Computed values

Compound  Symmetry  Case  Method  Remark  Highest optical phonon frequency at Γ [cm^-1]
β-MoGe$_2$  I4/mmm, No. 139  +1.5% shear strain between [001] and [100]  DFT-HSE06  without LO-TO splitting  279